Computed values

amorphous MoO3 with 4.1 OH per nm² (a model of molybdenum's native oxide), reaction O-H* + MoCl5 → O-MoCl4* + HCl at a full inhibitor layer of aniline (bound by aniline + OH* → C6H6N* + H2O; 2.7 per nm²), less one molecule per cell,, 1.46 nm² cell by rev-vdW-DF2//r²SCAN+rVV10 (remark: not checked against measurements; from a constrained structure, not a true saddle; one patch of a glass that a learned potential made; the constraint may raise the top) -> transition-state energy referenced to the reactants at infinite separation -0.56 eV, barrier height measured from the adsorbed state 1.10 eV, TS energy on the inhibited surface relative to that on the uninhibited surface, each at its best site -0.34 eV